Simulation summary

compound  symmetry  system  functional  remark  result
hexagonal gallium mononitride  -  Sc–Cd complex (ScGa–CdGa), charge -1, atom: Sc with 4 N at 2.01 to 2.08 Å, part of the defect  HSE06 ΔSCF on r2SCAN geometries  such values missed their lab check, which had only other elements  ΔE_B(Sc 2p) relative to Sc_Ga (q = 0) -0.61 eV
4H-carborundum  P6_3mc, hexagonal  F–Sc complex (F_i–Sc_Si), 4H polytype, charge 0, on the C site with 4 Si at 1.89 Å and the Si site with 4 C at 1.88 to 1.89 Å, atom: Sc with 1 F at 1.87 Å, 4 C at 2.08 to 2.20 Å and 3 Si at 2.58 to 2.59 Å, part of the defect  HSE06 ΔSCF on r2SCAN geometries  such values missed their lab check, which had only other elements  ΔE_B(Sc 2p) relative to Sc_Si (q = -1) 0.07 eV
cubic Sc2O3  Ia-3  N on O's site next to interstitial H, charge 0, atom: Sc with 5 O at 2.11 to 2.14 Å, 1 N at 2.14 Å and 1 H at 2.18 Å, 2.1 Å from the defect  PBEsol ΔSCF on r2SCAN geometries  such values missed their lab check, which had only other elements  Sc 2p core-level shift relative to the same site in the perfect crystal -0.33 eV; Sc 2p core-level binding energy shift relative to the average over Sc sites in the perfect crystal -0.36 eV
wurtzite aluminium nitride  -  H–Sc complex (H_i–Sc_Al), charge +1, atom: Sc with 4 N at 2.03 to 2.13 Å, part of the defect  r2SCAN ΔSCF  such values missed their lab check, which had only other elements  ΔE_B(Sc 2p) relative to Sc_Al (q = 0) 1.13 eV; initial-state contribution to the Sc 2p core-level shift relative to substitutional Sc on the Al site in charge state 0 1.19 eV; final-state screening term in ΔE_B(Sc 2p) relative to Sc_Al(q = 0) -0.06 eV